{"compound": "monoclinic GaIn₃P₂As₂", "space_group": "Cm, no. 8", "method": "hybrid DFT (HSE06)", "computed E_g [eV]": 1.00}
{"compound": "IrPtAl2", "space_group": "Cmmm", "method": "DFT (PBEsol)", "computed E_g [eV]": 0.00}